Simulation summary

compound, case, functional, remark, "z_max(molecules) − z_max(uncoated surface), excluding H atoms [Å]"
"hydroxylated wurtzite ZnO(0001), with 5.6 bridging OH per nm²", "ordered monolayer of the aminosilane C12H29NSi (O-H* + R-SiMe2(NMe2) → O-SiMe2R* + HNMe2, R = octyl), Γ = 2.77 molecules nm⁻², 1/cell", rev-vdW-DF2, this kind of calculation missed its lab check; the polar slab has an unscreened field, 7.5
bare Pt(111), "ordered monolayer of the amine C8H19N (R-NH2 → RNH2*, R = octyl), 5 molecules per nm², 1 per cell", rev-vdW-DF2, this kind of calculation missed its lab check, 11.0